Simulation summary

crystal, symmetry, functional, remark, result
ScPt2Zn, I4/mmm, HISS, -, elastic constant C13 137.2 GPa; elastic constant C33 257.4 GPa; elastic constant C44 95.75 GPa; Poisson's ratio (Hill average) 0.304; longitudinal speed of sound in a polycrystal 4.590 km/s; transverse speed of sound in a polycrystal 2.437 km/s
Ti2W2Ru, I4/mmm, PET-OMat-S (machine-learned potential), without LO-TO splitting, highest zone-center phonon frequency 334 cm-1